Simulation summary

PBEsol gives HfZr2TiO8 (space group P2) (+1.5% shear strain between [010] and [001]) an electron effective mass m* of 0.83 m0. GW (G0W0@PBE) gives Sc2S2Se (space group I-4m2) (at 6 GPa) (remark: doubtful: the step to a band edge, which was taken from another method's bands, may not hold here) a calculated direct band gap of 1.277 eV.